{"formula": "ScInN", "sg": "R-3m", "xc": "HSE06", "DOS near EF (about ±0.2 eV) [states/eV per atom]": 0.262}